compound; symmetry; experimental value; theory; energy of formation [eV/atom]
Li31Cu(CN2)16; I-42m, #121; -; r2SCAN; -0.7
Sn5Sb6; R-3m, #166; -; r2SCAN; 0.0
Lu2Y2C3; C2; -; r2SCAN+rVV10; -0.5
Sc2Co3Al9; C2/c; -; r2SCAN; -0.5
AlIrV2O8; C2/m; -; r2SCAN+U; -2.2
Rb2FeO4; Pnma; -; r2SCAN+U; -1.4
LaAg2AlTe4; I-42m; -; r2SCAN; -0.7
Zr2In2C; P-3m1, #164; -; r2SCAN; -0.6
Sc2PS; R-3m, #166; -; r2SCAN+rVV10; -2.0
Ni2ZnGaGe2; R3m; -; PBEsol; -0.3
La16OTe31; Cm, #8; -; r2SCAN; -1.6
LaNiZn; P-62m; -; PBEsol; -0.4
MnGa15As15Se; R3m; -; r2SCAN; -0.5
K3TaTe4; Cmc2_1, #36; -; r2SCAN+rVV10; -0.9
MgVO2; R-3m; -; r2SCAN+U; -2.6
Ca2ScAlO5; Pnma, #62; -; r2SCAN; -3.4
Rh7Ga2As3; R-3m, #166; -; r2SCAN+rVV10; -0.5
Mn3In2Cl8; P6_3mc, #186; -; r2SCAN+rVV10; -1.4
K2CdThS4; P2/m, #10; -; r2SCAN; -1.6
Al2TiV3O8; R-3m, #166; -; r2SCAN; -2.9
Hf2HgB3; P-3m1; -; r2SCAN; -0.8
CaDy2O4; Fd-3m, #227; -; r2SCAN+rVV10; -3.7
PtGaGe; P3m1, #156; -; r2SCAN; -0.5
stishovite (SiO2); P4_2/mnm, #136; formation enthalpy -874.4 kJ/mol, or -3.0207 eV/atom (stishovite, 298 K); r2SCAN+rVV10; -3.0